Calculated properties

Calculations on the yttrium gallium aluminum nitride YGaAl2N4 (space group C2/m) with SevenNet-0 (machine-learned potential) yield a shear modulus (Hill average) of 56.95 GPa, a Young's modulus (Hill average) of 152.0 GPa, a Poisson's ratio (Hill average) of 0.334, a longitudinal speed of sound in a polycrystal of 6.596 km/s, a transverse speed of sound in a polycrystal of 3.290 km/s and an elastic Debye temperature of 500.3 K.

With r²SCAN, we obtain for the thallium aluminum fluoride TlAlF6 (space group R-3) a shear modulus (Hill average) of 29.71 GPa, a Young's modulus (Hill average) of 69.69 GPa, an elastic constant C11 of 67.14 GPa, an elastic constant C12 of -2.87 GPa and an elastic constant C13 of 31.89 GPa.

Calculations on ScHf2Cr9 (space group R-3m) with MACE-MPA-0 (machine-learned potential) yield a shear modulus (Hill average) of 71.44 GPa, a Young's modulus (Hill average) of 191.0 GPa, an elastic constant C11 of 300.2 GPa, an elastic constant C12 of 138.7 GPa, an elastic constant C13 of 147.1 GPa and an elastic constant C33 of 293.4 GPa.

Calculations on Cs3RbF4 (space group Im-3m) with GGA-PBEsol yield a shear modulus (Hill average) of 11.87 GPa, a Young's modulus (Hill average) of 31.72 GPa, an elastic constant C11 of 82.57 GPa, an elastic constant C12 of 7.04 GPa and an elastic constant C44 of 4.01 GPa.

With PET-OMat-S (machine-learned potential), we obtain for CrPt2Ga intermetallic (space group P4/mmm) a shear modulus (Hill average) of 72.33 GPa, a Young's modulus (Hill average) of 189.4 GPa, a Poisson's ratio (Hill average) of 0.309, a longitudinal speed of sound in a polycrystal of 4.298 km/s, a transverse speed of sound in a polycrystal of 2.258 km/s and an elastic Debye temperature of 305.0 K.

Calculations on HfMnIrSn intermetallic (space group F-43m) with MACE-MPA-0 (machine-learned potential) yield a shear modulus (Hill average) of 35.43 GPa, a Young's modulus (Hill average) of 98.45 GPa, an elastic constant C11 of 153.6 GPa, an elastic constant C12 of 145.5 GPa, an elastic constant C44 of 99.52 GPa and a Poisson's ratio (Hill average) of 0.389.

With r²SCAN, we obtain for Ga4B3N7 (space group R3m) a shear modulus (Hill average) of 91.88 GPa, a Young's modulus (Hill average) of 244.5 GPa, an elastic constant C11 of 320.2 GPa, an elastic constant C12 of 232.9 GPa and an elastic constant C13 of 110.9 GPa.

Calculations on the chromium nitride Cr8N (space group P42/mnm) with PET-OMat-S (machine-learned potential) yield a shear modulus (Hill average) of 106.7 GPa, a Young's modulus (Hill average) of 273.2 GPa, an elastic constant C11 of 348.0 GPa, an elastic constant C12 of 164.0 GPa, an elastic constant C13 of 118.0 GPa and an elastic constant C33 of 371.2 GPa.

Calculations on Ti5Rh4Pt intermetallic (space group P4/mmm) with PET-OMat-S (machine-learned potential) yield a shear modulus (Hill average) of 52.44 GPa, a Young's modulus (Hill average) of 143.7 GPa, an elastic constant C11 of 258.3 GPa, an elastic constant C12 of 125.4 GPa, an elastic constant C13 of 161.2 GPa and an elastic constant C33 of 250.4 GPa.

With MACE-MPA-0 (machine-learned potential), we obtain for the nickel bismuth oxide NiBiO4 (space group I41md) a shear modulus (Hill average) of 48.19 GPa, a Young's modulus (Hill average) of 125.0 GPa, an elastic constant C11 of 191.6 GPa, an elastic constant C12 of 14.23 GPa, an elastic constant C13 of 78.77 GPa and an elastic constant C33 of 221.9 GPa.

Calculations on ordered CoSi0.5Ge0.5 (space group P21) (on the lattice of Ru2SiGe) with SevenNet-0 (machine-learned potential) yield a shear modulus (Hill average) of 22.95 GPa, a Young's modulus (Hill average) of 62.83 GPa, a Poisson's ratio (Hill average) of 0.369, a longitudinal speed of sound in a polycrystal of 4.135 km/s, a transverse speed of sound in a polycrystal of 1.886 km/s and an elastic Debye temperature of 262.2 K.

With SevenNet-l3i5 (machine-learned potential), we obtain for the rubidium zinc iodide RbZn2I5 (space group C2) a shear modulus (Hill average) of 3.17 GPa, a Young's modulus (Hill average) of 8.32 GPa, a Poisson's ratio (Hill average) of 0.311, a longitudinal speed of sound in a polycrystal of 1.717 km/s, a transverse speed of sound in a polycrystal of 0.899 km/s and an elastic Debye temperature of 84.20 K.